First-principles data

Pd13Cu3 (Amm2), Li substituting for Pd (site 3 of 7), 1 in 26 | DFT (PBEsol) | density of states within about 0.4 eV of the Fermi energy: 1.311 states/eV per atom
Zn2AgAu2Sr (P-3m1) | vdW-DF2 (remark: doubtful) | density of states within about 0.4 eV of the Fermi energy: 0.393 states/eV per atom
SnNiSc (P-62m), neutral Ni vacancy (V_Ni) (next to 3 Sc and 6 Sn), 27 atoms per supercell | hybrid DFT (HSE06) | density of states within about 0.4 eV of the Fermi energy: 0.321 states/eV per atom
Sc3ZnO (Pm-3m), N substituting for O, 1 in 7 | DFT (PBEsol) | density of states within about 0.4 eV of the Fermi energy: 0.500 states/eV per atom
Al7Cr (Fm-3m), neutral Cr vacancy (V_Cr), 32 atoms per supercell | rev-vdW-DF2 | density of states within about 0.4 eV of the Fermi energy: 0.480 states/eV per atom | spin polarization ratio near the Fermi energy: -2.14 % | net spin magnetization integrated over the cell: 7.651 μB | largest local spin magnetic moment μ_spin: 2.518 μB
Pb3CuHf5 (P6_3/mcm) | r2SCAN-L | density of states within about 0.4 eV of the Fermi energy: 0.724 states/eV per atom
Mo3NbS7Se (Pm), substitutional Bi impurity at the Mo site (Bi_Mo) (next to 6 S), 1 in every 6 substituted | TM | density of states within about 0.4 eV of the Fermi energy: 0.210 states/eV per atom
Ni3AgIn2 (P-6m2), Zn substituting for In (6-fold site), 1 in 12 | DFT (PBEsol) | density of states within about 0.4 eV of the Fermi energy: 0.784 states/eV per atom